First-principles data

α-gallium nitride, Nb-on-Ga substitution (Nb_Ga), charge 0, spin 1, about C3v symmetry, nucleus: Ga with 4 N at 1.94 to 1.97 Å, 3.09 Å from the atom with the most spin, mean of 3 alike by DD-PBE0 on HSE06 geometries -> ⁶⁹Ga quadrupole coupling constant -5.96 MHz, site spin magnetisation (Voronoi-cell integration) 0.015 electrons
the reaction MoHF4* + H* → MoF4* + H2* on Mo(110) by harmonic transition-state theory on RPBE//rev-vdW-DF2 (remark: only an estimate, as no saddle converged) -> log₁₀(k1/s⁻¹), forward step, per site with θ = 1 for each adsorbed reactant, T = 200 °C 7.3, log₁₀(k1/s⁻¹), forward step, per site with θ = 1 for each adsorbed reactant, T = 300 °C 8.3, log₁₀(k1/s⁻¹), forward step, per site with θ = 1 for each adsorbed reactant, T = 400 °C 9.0, log10 of the site-normalized backward rate constant in s⁻¹ at unit coverages, 300 °C 12.7